Computed values

- Ge3N4 (space group I-43d, #220): GGA-PBE energy per atom referenced to the P31c structure 64.17 meV per atom